formula, symmetry, theory, remark, average DOS within approximately ±0.2 eV of the Fermi level [states/eV per atom], electron spin polarization in an energy window around E_F [%]
Cu₂CoSiO₄, "I4̄2m, tetragonal", GGA-PBE, doubtful, 0.146, -86.57